- Ti₂GeO₆ (Ibam): HSE06 hybrid DFT computed minimum vertical gap between the valence and conduction bands 5.67 eV, bandgap calculated with spin–orbit coupling (SOC) 5.67 eV
- MgMoS₄ (P-42m): vdW-DF3-opt2 magnetization M 0.00 μB/atom
- Au5Zn (R32): r2SCAN meta-GGA average volume per atom 17.0 Å^3/atom
- Ag₆BiO₈(CO₃) (Cc): r2SCAN meta-GGA average volume per atom 13.1 Å^3/atom
- AlPO₄ (P-1), no spin: r2SCAN+rVV10 mass density 2.44 g/cm^3, cohesive energy of the solid 5.96 eV per atom [expt.: AlPO4 (P3121): density 2.57 g/cm³ (printed as specific gravity)]
- Bi2OS2 (P4/nmm): HSE06+D3 average volume per atom 20.8 Å^3/atom
- Ca2AuAs2 (P-6m2): r2SCAN meta-GGA computed band gap 0.00 eV
- Mg₁₆Zn₁₆OTe₃₁ (Cmm2): HSEsol formation enthalpy -0.80 eV per atom
- Ni₂ZrSb (P6₃/mmc): r2SCAN meta-GGA bulk modulus B 159 GPa
- Ti₄V₂₀W₁₁Ag₅ (P4/mmm): DFT (PBEsol) bulk modulus B 188 GPa
- Ga₂HfSe₄ (P3m1): HSE06 hybrid DFT magnetization M 0.00 μB/atom
- Ag2CdGeSe4 (Pmn21): r2SCAN+rVV10 magnetization M 0.00 μB/atom
- IrB₂H(1 0 0) slab (P2/c): r2SCAN meta-GGA E_vac − EF 5.05 eV
- V9W5Se24 (Pmm2): r2SCAN meta-GGA mass density 7.19 g/cm^3, decomposition energy ΔEd (compound minus competing phases) 83 meV atom⁻¹, cohesive energy of the solid 4.51 eV per atom, total density of states (TDOS) at EF 0.16 per eV per atom
- NbSi (Cmcm): r2SCAN, harmonic lowest Γ-point optical phonon frequency (r2SCAN, negative if imaginary) 189 cm^-1, maximum Γ-point phonon frequency ω_max (r²SCAN, no non-analytic term correction) 462 cm^-1, min. cell-doubling phonon freq. (r2SCAN, imaginary as negative) 61 cm^-1, r²SCAN minimum phonon frequency (negative if imaginary, otherwise set to 0) 0 cm^-1, highest r2SCAN phonon frequency 480 cm^-1, average phonon frequency ⟨ω⟩ calculated with r2SCAN 264 cm^-1
- HgP₂ (P6₃/mmc): QSGW QSGW direct band gap 1.05 eV